First-principles data

bare TiN(100) surface versus an amorphous SiO2 surface with 4.1 OH per nm², initial uptake of HfCl4 after the inhibitor pyridine (100 Pa; a full layer wherever it stays), precursor gas at 10 Pa by transition-state theory on r2SCAN+rVV10 (no better than guessing on published processes) (remark: this method missed its lab check on sticking probabilities; first steps on ideal surfaces, not a film's selectivity; one patch of a glass that a learned potential made; the limits are for a further step that takes 1 s or no time; the slab has a lower form; this approach missed its lab check on selectivity; uptake on TiN(100) is rough) -> lower-bound estimate of the decadic logarithm of the uptake-rate ratio of TiN(100) to SiO2 at 250 °C -16.9, lower-bound estimate of the decadic logarithm of the uptake-rate ratio of TiN(100) to SiO2 at 350 °C -16.9, upper limit of the common logarithm of the ratio of the uptake rate on the (100) surface of TiN to that on SiO2 at 250 °C -15.0, upper limit of the common logarithm of the ratio of the uptake rate on the (100) surface of TiN to that on SiO2 at 350 °C -13.1